Calculated properties

Formula	Space group	System	Functional	Cell parameter a [angstrom]	b [angstrom]	Lattice parameter c [angstrom]	Density [g/cm^3]	Average nearest-neighbour interatomic distance [angstrom]	Minimum distance from Mo to its nearest neighbors [angstrom]
W2CrMoO12	Imm2	at 16 GPa	DFT (PBEsol)	7.221	7.238	7.597	5.918	1.754	1.735